Calculated properties

We ran PBEsol on FKO2Se (P2_1/m) (+0.8% axial strain in the [100] direction) (remark: without LO-TO splitting) and found that its top optical phonon is 880 cm⁻¹.